Relaxed structures from a DFT study of randomly placed W atoms on Ni sites in NiSi2 (Fm-3m); 12.1 per 100 lattice sites, or 36% of the Ni sites

They can include metastable forms, forms that only their symmetry keeps from distorting, and reference structures, such as a clean host or a free molecule. Many lattices were held, and may come from another functional. Learned potentials proposed many of the starting structures, and made any amorphous part.

A periodic cell (44 Ni, 138 Si and 25 W atoms), relaxed in PBEsol with the lattice free:
207
Lattice="5.4696 -8.3815 8.0981 -10.7921 -8.4327 -2.8524 8.188 -8.6755 -11.0832" pbc="T T T"
Si -1.124 -16.168 -12.634
Ni 5.553 -11.582 -11.284
Ni 2.669 -14.256 -11.181
Ni 0.29 -17.142 -11.149
Si 7.308 -7.981 -10.074
Si -1.246 -15.639 -10.028
Si 4.191 -12.918 -9.982
Si -1.419 -13.024 -9.935
Si 1.514 -18.488 -9.841
Si -1.26 -18.265 -9.774
Si 1.43 -15.639 -9.806
Si 1.31 -12.954 -9.812
Si 6.807 -10.299 -9.794
Si 4.155 -10.105 -9.816
Si 4.056 -15.472 -9.713
Si -4.039 -15.394 -9.604
Si 6.878 -12.789 -9.611
Ni 0.096 -19.659 -8.494
Ni 2.823 -17.1 -8.549
Ni -0.039 -14.359 -8.537
W 5.604 -8.377 -8.5
Ni -2.485 -16.734 -8.448
W -2.966 -11.687 -8.383
Ni 8.278 -11.248 -8.262
W -5.53 -13.793 -8.188
W 2.933 -11.757 -8.239
W 5.336 -14.007 -8.021
Si 4.061 -20.973 -7.217
Si 1.49 -18.387 -7.232
Si -1.194 -18.241 -7.178
Si 6.712 -16.006 -7.169
Si 1.484 -15.602 -7.206
Si 4.088 -9.828 -7.166
Si 1.403 -21.025 -7.146
Si 4.151 -18.395 -7.108
Si -1.367 -10.208 -7.073
Si 1.397 -10.105 -7.069
Si 4.117 -15.905 -7.031
Si -1.184 -15.575 -6.955
Si -3.848 -15.317 -6.959
Si -1.28 -12.913 -6.96
Si 1.097 -12.834 -7.012
Si 4.035 -7.02 -6.998
Si 9.576 -12.594 -6.896
Si 6.886 -12.342 -6.877
Si 6.895 -9.786 -6.859
Si -4.013 -9.956 -6.809
Si 4.548 -12.175 -6.48
Si -3.964 -12.751 -6.426
Si -6.429 -12.387 -6.425
Ni 0.325 -17.098 -5.916
W 8.005 -14.252 -5.852
W 2.991 -14.001 -5.947
Ni 2.746 -19.64 -5.843
Ni 2.68 -8.597 -5.825
Ni 5.455 -17.227 -5.561
Ni -0.002 -11.196 -5.542
Ni -2.667 -8.38 -5.548
W -2.361 -14.238 -5.108
Ni -5.185 -11.159 -5.107
Ni 5.901 -11.108 -5.076
Si 1.349 -21.062 -4.582
Si 1.195 -7.244 -4.608
Si 4.054 -21.035 -4.487
Si 1.378 -18.457 -4.454
Si -1.314 -18.386 -4.502
Si -0.818 -15.972 -4.494
Si 1.599 -15.637 -4.462
Si -9.091 -10.137 -4.458
Si 6.783 -21.338 -4.431
Si 9.606 -18.472 -4.381
Si 4.188 -9.703 -4.386
Si 3.887 -7.237 -4.387
Si 4.102 -18.555 -4.327
Si 6.885 -18.621 -4.337
Si 4.108 -15.699 -4.347
Si 6.699 -15.731 -4.255
Si 9.375 -15.711 -4.324
Si 9.709 -13.004 -4.343
Si 1.516 -12.562 -4.307
Si 1.484 -9.896 -4.261
Si -4.258 -15.457 -4.182
Si -1.293 -9.807 -4.171
Si 6.956 -9.411 -4.151
Si -4.057 -6.989 -4.203
Si 6.556 -13.146 -4.139
Si 4.158 -12.748 -4.135
Si -6.68 -9.829 -4.09
Si -3.92 -9.65 -4.095
Si -6.735 -12.657 -4.048
Si -1.301 -12.337 -4.003
Si -1.43 -7.059 -4.025
Si -3.895 -12.638 -3.926
W 2.677 -22.895 -3.567
Ni -0.045 -19.79 -3.251
W 8.053 -11.428 -3.192
Ni 5.498 -19.944 -3.061
Ni 2.71 -17.251 -3.11
W 11.336 -14.62 -3.062
Ni 8.08 -17.191 -3.028
W 0.017 -14.224 -3.003
Ni 3.019 -11.11 -3.001
Ni 5.401 -8.27 -2.951
W 2.589 -5.572 -3.016
W -2.523 -16.655 -2.897
Ni -5.448 -8.335 -2.859
Ni -2.817 -5.624 -2.75
Ni -5.401 -13.891 -2.714
Ni -7.994 -11.322 -2.659
Ni -2.743 -11.066 -2.658
Ni 5.202 -14.328 -2.643
W 0.188 -8.363 -2.624
Si 1.321 -21.323 -2.046
Si 4.059 -16.066 -1.778
Si 9.338 -15.647 -1.752
Si 9.526 -12.972 -1.753
Si 4.064 -18.696 -1.727
Si 6.941 -18.711 -1.663
Si 1.268 -18.412 -1.667
Si 1.402 -15.869 -1.687
Si 6.776 -15.809 -1.682
Si 1.436 -12.447 -1.692
Si -1.217 -18.439 -1.567
Si 6.724 -12.75 -1.587
Si 4.187 -12.442 -1.615
Si 6.899 -9.776 -1.552
Si 4.294 -9.696 -1.569
Si -3.846 -15.104 -1.494
Si -1.236 -12.63 -1.459
Si -6.659 -9.837 -1.468
Si -4.142 -9.661 -1.458
Si 1.887 -9.724 -1.5
Si -1.664 -9.452 -1.502
Si -6.792 -6.939 -1.489
Si -4.251 -6.866 -1.509
Si 4.137 -6.889 -1.452
Si -1.256 -4.328 -1.468
Si -3.95 -12.582 -1.357
Si -4.088 -4.253 -1.411
Si -6.73 -12.713 -1.263
Si -9.195 -9.976 -1.288
Si -1.357 -6.839 -1.28
Si -1.209 -15.356 -1.209
Si 1.431 -4.325 -1.107
Si 1.478 -6.952 -1.045
Ni 5.532 -17.379 -0.501
W 2.933 -14.228 -0.487
Ni 7.999 -14.279 -0.416
W 0.028 -10.816 -0.273
Ni 5.514 -11.137 -0.248
Ni -5.307 -11.207 -0.104
Ni -3.026 -8.097 -0.138
Ni 0.369 -0.752 -0.118
Ni 0.116 -16.929 -0.046
Ni 3.151 -8.344 0.002
Ni -2.59 -13.885 0.057
Ni -0.019 -5.554 0.225
Si 3.987 -16.218 0.653
Si 9.404 -12.827 0.832
Si 6.712 -15.78 0.889
Si 6.703 -12.856 0.948
Si 4.011 -12.409 0.928
Si -1.821 -9.701 0.893
Si -3.682 -18.193 0.984
Si 1.438 -12.612 1.008
Si 1.811 -9.801 1.145
Si -1.118 -18.373 1.209
Si -3.787 -15.458 1.221
Si 1.443 -15.371 1.178
Si -1.114 -15.33 1.238
Si 7.057 -10.133 1.173
Si -4.132 -9.748 1.203
Si -3.978 -12.57 1.332
Si -6.716 -12.401 1.317
Si -1.223 -12.447 1.289
Si 4.365 -9.83 1.289
Si 1.396 -7.136 1.421
Si -1.497 -6.987 1.383
Si 4.226 -6.936 1.401
Si 1.36 -4.262 1.59
W 4.81 -14.437 1.938
Ni 5.948 -8.446 2.342
Ni -2.346 -16.876 2.429
W -0.137 -8.968 2.352
Ni 0.175 -13.9 2.56
Ni 2.884 -11.261 2.555
Ni -2.642 -10.999 2.636
W -5.513 -14.164 2.735
W 8.279 -11.718 2.769
W 2.723 -5.848 3.207
Si 6.446 -13.244 3.315
Si -3.834 -15.898 3.807
Si -1.246 -15.323 3.846
Si 4.614 -7.345 3.757
Si 4.037 -12.841 3.855
Si -1.31 -12.595 3.902
Si 1.447 -12.554 3.942
Si 4.314 -9.933 3.886
Si 0.941 -7.389 3.928
Si 1.505 -9.98 4.015
Si -1.371 -9.931 4.243
W 5.909 -11.598 5.009
W -2.993 -14.034 5.167
W 2.885 -8.24 5.256
Ni 0.065 -11.301 5.41
Si 4.287 -10.15 6.484
Si 4.558 -7.697 6.841

A periodic cell (44 Ni, 138 Si and 25 W atoms), relaxed in PBEsol with the lattice free:
207
Lattice="8.1382 8.6725 -5.4655 -10.7774 8.563 -2.787 0.0573 8.4839 13.463" pbc="T T T"
Si -3.934 15.773 -6.93
Si -1.371 15.88 -6.813
W 0.229 11.563 -5.775
Ni -2.693 14.337 -5.556
Ni 8.077 8.718 -5.465
Si 3.993 9.979 -4.311
Si 6.609 10.032 -4.345
Si -4.089 15.729 -4.26
Si 1.474 9.982 -4.218
Si -6.66 12.833 -4.158
Si -3.904 12.923 -4.153
Si -1.266 12.898 -4.224
Si 4.077 13.03 -4.22
Si 1.508 13.051 -4.241
Si -1.223 15.492 -4.152
Si -1.143 10.08 -4.075
Si -3.942 10.151 -4.13
Si 1.541 15.645 -4.098
Ni 5.401 8.599 -3.04
Ni 2.815 11.57 -3.005
W -2.505 17.256 -2.949
W 2.525 5.687 -2.801
Ni -2.566 11.543 -2.782
Ni -5.282 14.22 -2.825
Ni 0.144 14.222 -2.772
Ni -7.717 11.255 -2.704
W 0.42 8.302 -2.602
W -5.605 8.839 -2.64
Si 4.08 10.069 -1.77
Si 6.714 9.952 -1.735
Si -4.09 4.324 -1.497
Si 4.145 7.177 -1.491
Si -9.332 9.899 -1.52
Si -1.22 10.008 -1.517
Si 1.467 10.309 -1.546
Si 1.502 12.838 -1.544
Si 4.194 12.759 -1.486
Si -1.283 12.966 -1.482
Si -3.895 15.578 -1.536
Si 1.478 15.672 -1.522
Si -6.849 7.078 -1.434
Si -3.968 7.295 -1.403
Si 6.76 12.468 -1.353
Si -3.913 12.909 -1.424
Si -1.251 15.595 -1.433
Si -1.313 4.334 -1.298
Si -3.901 10.19 -1.349
Si -6.577 12.906 -1.346
Si -1.214 7.016 -1.151
Si -3.921 18.196 -1.127
Si 1.396 4.234 -1.026
Si -6.537 10.35 -1.002
Si -1.358 18.454 -1.047
Si 1.351 6.829 -0.872
Ni 2.828 14.292 -0.262
Ni -2.939 2.712 -0.249
Ni 0.015 11.598 -0.213
Ni -5.236 5.818 -0.106
Ni -2.588 8.678 -0.101
W 2.834 8.828 -0.046
Ni -2.642 14.256 0.006
Ni 0.068 16.833 0.005
Ni -5.135 11.705 0.125
Ni -2.972 19.942 0.117
W -8.036 8.659 0.201
W 5.35 11.021 0.162
Ni -5.095 16.557 0.154
W -0.021 5.482 0.733
Si -9.758 10.193 0.929
Si -1.237 10.135 1.087
Si 1.558 12.8 1.136
Si 4.228 13.059 1.125
Si 4.159 15.708 1.108
Si -1.734 3.866 1.158
Si 1.237 10.216 1.245
Si -1.272 12.829 1.212
Si 6.762 12.88 1.226
Si 1.514 15.529 1.176
Si 1.395 18.21 1.229
Si -1.437 21.352 1.247
Si 4.074 6.956 1.335
Si -3.865 7.132 1.264
Si -3.926 9.954 1.279
Si -9.513 12.503 1.27
Si -1.248 15.572 1.309
Si -3.898 18.194 1.344
Si -1.24 18.536 1.32
Si 1.696 3.878 1.431
Si -1.284 7.523 1.41
Si -6.348 10.107 1.415
Si 1.355 7.499 1.51
Si -6.555 15.422 1.546
Si -6.646 12.838 1.565
Si -3.936 12.939 1.56
Si -3.868 15.474 1.648
Si 4.455 9.334 1.676
Ni -0.163 2.808 2.27
Ni 0.222 14.144 2.447
Ni -2.547 11.298 2.5
W 3.146 11.279 2.512
Ni 5.613 14.537 2.457
Ni 2.815 16.884 2.518
Ni -5.209 8.42 2.62
W 0.374 20.055 2.579
Ni -2.676 22.912 2.592
Ni -0.084 9.033 2.7
Ni -2.415 17.096 2.658
W -2.315 5.665 2.766
W -8.198 10.965 2.761
W 2.468 5.701 2.885
W -5.135 14.185 3.437
Si -1.125 12.749 3.713
Si 4.161 13.198 3.761
Si -1.12 15.544 3.85
Si 1.401 15.61 3.83
Si 1.39 18.198 3.832
Si -6.527 18.293 3.792
Si -3.897 21.321 3.821
Si -4.092 9.948 3.947
Si 1.522 12.828 3.915
Si 6.798 13.15 3.917
Si 4.233 15.741 3.861
Si 6.818 15.868 3.918
Si -3.979 18.512 3.925
Si -1.332 21.418 3.916
Si -3.943 7.106 3.999
Si -1.365 7.609 4.015
Si 1.198 7.582 3.983
Si 4.185 9.487 4.035
Si 1.444 10.131 4.039
Si -9.701 12.657 3.97
Si -7.221 12.923 4.025
Si 3.959 18.307 3.957
Si -1.222 18.615 3.977
Si -6.728 9.483 4.062
Si -7.11 15.575 4.076
Si -1.43 10.124 4.159
Si -3.718 12.356 4.16
Si -3.604 15.928 4.193
W 2.504 20.142 4.933
W -0.103 5.735 5.008
W 5.361 11.423 5.052
Ni -0.178 23.126 5.108
Ni 2.845 14.518 5.19
Ni 0.037 16.998 5.196
Ni -2.696 19.907 5.244
W -5.725 11.422 5.335
Ni -8.606 14.182 5.291
Ni 5.444 17.131 5.284
Ni 2.729 8.439 5.365
Ni -2.868 8.689 5.408
W -2.372 14.032 5.4
W -5.482 16.887 5.53
W -0.131 11.61 5.659
Si 4.363 13.27 6.41
Si 1.696 10.096 6.51
Si 1.749 12.975 6.459
Si 1.374 15.664 6.511
Si 1.468 18.294 6.459
Si -1.297 18.492 6.541
Si 3.973 18.569 6.458
Si -6.491 18.948 6.459
Si -3.891 21.447 6.511
Si -1.315 21.521 6.452
Si 1.431 21.845 6.48
Si -6.89 13.185 6.635
Si -7.193 15.511 6.58
Si -9.672 15.639 6.626
Si 4.256 15.73 6.613
Si 6.849 15.844 6.622
Si 1.188 7.218 6.67
Si -1.29 7.376 6.658
Si -1.221 15.853 6.721
Si -3.884 18.521 6.733
Si -4.241 9.972 6.801
Si -4.263 12.989 6.751
Si -3.714 15.692 6.781
Si -1.724 10.038 6.85
Si -1.864 12.488 7.199
Ni 3.361 11.632 7.423
Ni -0.132 13.979 7.467
W -8.304 17.502 7.552
Ni 2.833 16.995 7.783
Ni 5.667 14.353 7.936
Ni -5.438 14.754 7.93
Ni -5.119 20.127 7.918
Ni -2.47 17.164 8.129
W 0.142 9.046 8.194
Ni -3.369 11.443 8.453
Si 1.886 10.686 8.8
Si 1.358 13.014 8.909
Si 1.427 15.61 8.97
Si -6.602 18.661 9.012
Si -6.826 13.366 9.243
Si -9.503 15.852 9.19
Si 4.285 12.925 9.264
Si 4.113 15.645 9.259
Si -6.968 15.991 9.25
Si -4.231 13.315 9.39
Si -1.239 15.686 9.409
Si -1.651 10.159 9.505
Si -1.328 12.956 9.47
Si -3.935 15.889 9.462
W 0.297 11.387 10.569
Ni -2.623 14.312 10.765
Si -1.309 9.923 12.009
Si 1.465 9.992 12.295

A periodic cell (44 Ni, 138 Si and 25 W atoms), relaxed in PBEsol with the lattice free:
207
Lattice="-2.5483 -14.0801 -0.01 -10.9854 2.9657 -8.1199 5.5215 -2.9082 -13.553" pbc="T T T"
Si -6.66 -9.805 -20.357
Si -6.709 -4.393 -20.429
Si -6.773 -7.146 -20.311
Si -6.745 -12.194 -20.093
W -5.561 -14.089 -19.088
Ni -5.18 -3.323 -19.143
Ni -5.316 -8.541 -19.027
Ni -8.104 -10.889 -18.846
Si -6.448 -1.808 -18.141
Si -3.866 -7.015 -17.808
Si -6.681 -7.1 -17.732
Si -3.601 -4.296 -17.736
Si -6.948 -4.145 -17.719
Si -3.977 -1.822 -17.683
Si -6.71 -12.333 -17.569
Si -3.993 -9.866 -17.613
Si -1.356 -1.465 -17.634
Si -4.022 -12.704 -17.541
Si -9.469 -12.292 -17.513
Si -6.698 -9.688 -17.469
Si -1.258 -6.9 -17.15
Si -1.164 -4.241 -17.163
W -5.559 -0.114 -16.655
W -5.333 -5.465 -16.485
Ni -2.604 -14.195 -16.262
Ni -2.783 -8.412 -16.314
Ni -5.329 -11.128 -16.195
Ni -8.064 -8.237 -16.238
Ni -2.622 -2.791 -16.118
Ni 0.011 -5.44 -15.584
Si -1.267 -9.875 -15.293
Si 1.458 -12.793 -14.965
Si -9.409 -6.731 -15.004
Si -6.73 -3.953 -15.029
Si -3.97 -1.31 -14.983
Si -1.178 -12.885 -14.91
Si -6.745 -12.638 -14.946
Si -3.953 -12.641 -14.939
Si 1.378 -10.412 -14.888
Si -4.088 -7.025 -14.861
Si -6.73 -6.827 -14.944
Si -1.158 -15.46 -14.816
Si -6.781 -9.797 -14.826
Si -4.097 -9.671 -14.765
Si -9.468 -9.324 -14.779
Si -1.486 -7.152 -14.76
Si -3.97 -4.247 -14.808
Si 1.798 -4.208 -14.777
Si -6.488 -1.515 -14.832
Si -1.235 -1.451 -14.759
Si -7.048 0.985 -14.836
Si 1.595 -6.844 -14.688
Si -1.479 -4.047 -14.646
Ni 3.406 -5.721 -13.815
Ni -8.324 -5.128 -13.821
W 0.189 -8.638 -13.669
W -2.386 -11.152 -13.562
Ni -5.233 -14.056 -13.549
Ni 0.347 -14.14 -13.517
Ni 2.91 -11.54 -13.513
W -8.515 -11.251 -13.507
Ni -2.647 -5.673 -13.453
Ni -5.126 -2.778 -13.521
W -8.447 -0.826 -13.471
W -5.579 -8.208 -13.153
W 0.278 -3.057 -13.181
Si -7.134 -6.449 -12.582
Si 2.106 -4.598 -12.435
Si 4.536 -4.271 -12.38
Si -9.605 -9.352 -12.274
Si -9.679 -4.034 -12.304
Si -6.764 -4.05 -12.327
Si 1.733 -15.525 -12.168
Si -3.897 -12.669 -12.201
Si -6.631 -12.622 -12.236
Si 1.535 -10.131 -12.178
Si 1.645 -7.135 -12.223
Si -9.5 -6.62 -12.221
Si -4.028 -4.22 -12.154
Si -6.432 -1.464 -12.177
Si -3.953 -1.329 -12.178
Si -7.073 0.998 -12.243
Si -1.015 -15.323 -12.057
Si -1.048 -12.719 -12.146
Si 1.504 -12.719 -12.103
Si -6.669 -10.135 -12.121
Si -3.902 -9.792 -12.102
Si -1.18 -7.071 -12.12
Si -1.29 -1.332 -12.073
Si -3.702 -7.126 -12.023
Si -1.544 -4.206 -12.005
Si -1.135 -9.849 -11.902
W -10.97 -11.163 -11.126
W -7.793 -8.21 -11.019
Ni 2.865 -8.636 -10.945
W -5.499 -5.836 -10.915
Ni -10.966 -5.445 -10.852
W 0.399 -5.36 -10.915
W -8.244 -2.53 -10.899
Ni -2.455 -13.999 -10.797
Ni -5.193 -11.309 -10.776
Ni -5.319 0.079 -10.836
Ni 0.232 -11.374 -10.664
W 2.884 -3.037 -10.686
Ni -2.792 -2.687 -10.729
Ni -2.463 -8.461 -10.616
Si -12.2 -9.358 -9.842
Si -9.65 1.211 -9.685
Si -9.374 -9.756 -9.61
Si 1.541 -7.167 -9.577
Si -9.553 -6.982 -9.607
Si -6.878 1.462 -9.614
Si -6.729 -12.516 -9.549
Si -3.712 -12.523 -9.548
Si -6.653 -9.869 -9.495
Si -1.113 -9.895 -9.45
Si 1.575 -9.902 -9.496
Si -1.075 -6.973 -9.547
Si -9.486 -4.256 -9.503
Si -6.798 -4.162 -9.48
Si -4.116 -4.223 -9.487
Si -1.481 -4.191 -9.486
Si -9.976 -1.476 -9.498
Si -6.496 -1.472 -9.512
Si -1.387 -1.194 -9.491
Si -3.992 -9.793 -9.447
Si -4.021 -7.188 -9.408
Si -4.024 -1.271 -9.449
Si 1.361 -1.274 -9.352
Si 1.532 -12.696 -9.278
Si -1.18 -12.642 -9.34
Si 1.001 -3.669 -9.326
Si -6.747 -7.039 -9.167
Ni -8.309 -0.265 -8.726
W 2.715 -5.198 -8.379
Ni -5.179 -13.69 -8.349
Ni -2.549 -5.829 -8.262
Ni -8.084 -11.236 -8.19
W -12.903 -10.992 -8.169
Ni 0.192 -8.454 -8.242
Ni -10.895 -8.389 -8.239
Ni -2.574 -11.079 -8.143
Ni -8.384 -5.803 -8.08
Ni -10.904 -3.014 -8.076
Ni -0.433 -2.644 -8.047
Ni -5.412 -8.532 -7.938
W 0.103 -14.068 -7.636
W -5.328 -2.744 -7.602
Si -7.002 -0.936 -7.167
Si -6.937 -4.56 -7.053
Si 1.343 -6.838 -6.956
Si -3.843 -4.575 -7.037
Si 0.858 -4.225 -7.011
Si -3.759 -0.919 -7.047
Si -9.383 1.034 -7.007
Si -9.467 -9.782 -6.915
Si -1.231 -9.666 -6.87
Si -1.242 -7.087 -6.891
Si -9.377 -1.624 -6.936
Si -6.656 -12.559 -6.837
Si -3.835 -12.577 -6.784
Si -3.988 -9.887 -6.779
Si -4.034 -7.042 -6.795
Si -1.184 -12.216 -6.717
Si -6.812 -9.896 -6.736
Si -9.582 -7.147 -6.743
Si -6.789 -7.042 -6.694
Si -9.41 -4.203 -6.743
Si -1.538 -4.178 -6.733
Si -1.393 -1.191 -6.662
Si -6.762 1.561 -6.701
Si 1.355 -1.856 -6.613
Ni -2.639 -8.413 -5.58
W -7.477 -2.721 -5.582
Ni -5.342 -11.274 -5.457
Ni 0.14 -10.764 -5.456
Ni -0.137 -5.624 -5.5
W -3.234 -2.696 -5.5
W -5.437 -0.266 -5.465
Ni -8.152 -8.437 -5.397
W -2.208 -14.035 -5.34
W -5.329 -5.236 -5.271
Si -1.158 -12.182 -4.159
Si -4.031 -9.833 -4.221
Si -4.177 -7.293 -4.227
Si -3.908 -12.592 -4.056
Si -6.864 -9.982 -4.139
Si -1.33 -9.613 -4.132
Si -6.833 -6.971 -4.109
Si -1.412 -7.01 -4.081
Si -1.681 -4.26 -4.141
Si 1.291 -1.925 -4.107
Si -6.664 -12.648 -4.02
Si -1.437 -1.35 -4.046
Si 0.759 -4.353 -3.816
Si -4.308 -3.758 -3.55
Si -4.077 -1.232 -3.637
Ni -5.502 -8.684 -2.906
Ni -2.663 -10.973 -2.826
W -3.099 -5.731 -2.671
Ni -2.665 0.247 -2.572
Ni -0.447 -2.919 -2.544
Si -1.224 -9.81 -1.383
Si -1.41 -7.169 -1.358
Si -1.14 -1.069 -1.42
Si -3.756 -12.549 -1.31
Si -1.386 -4.66 -1.29
